fluorite ZrO₂ by DFT-PBEsol → energy relative to the Pnma phase -20.49 meV/atom
LaYO₃ (space group P2₁/m) by WC (remark: doubtful: it includes the strain energy of another functional's geometry) → energy relative to the Pnma phase 63.44 meV/atom
HfSi (space group P63/mmc) by PET-OMAD-S (machine-learned potential) → energy relative to the Pnma phase 800.6 meV/atom